Calculated properties

OH-terminated α-cristobalite SiO$_{2}$(101) with 4.9 single Si-OH groups per nm², band of the symmetric C-H stretch of CH2 bonded to two C (one mode per cell) at the reacting site after the step Ru(chd)(CO)3 → Ru(chd)(CO)2* + CO (chd = 1,3-cyclohexadiene), 1.6 nm² surface cell / r²SCAN+rVV10 (remark: the product may have lower forms) / average length of the stretching bonds: 1.098 Å / k$_{∥}$ (Cartesian, interatomic, along the bond): 28.5 eV/Å²